Computed values

compound, symmetry, method, directionally averaged lattice thermal conductivity κ_L at 300 K from the r2SCAN phonon BTE [W/(m K)], "lowest directional κ_L at 300 K (r2SCAN, phonon BTE) [W/(m K)]", anisotropy factor κ_lat(max)/κ_lat(min) at T = 300 K from the BTE with the r2SCAN meta-GGA, mean phonon Γ/ω at 300 K (r2SCAN BTE) [%], fraction of the phonon thermal conductivity carried by interband tunneling at 300 K (r2SCAN BTE) [%]
Sn5TeS4, No. 62, Boltzmann equation in r2SCAN, 1.15, 0.56, 3.20, 2.09, 19.41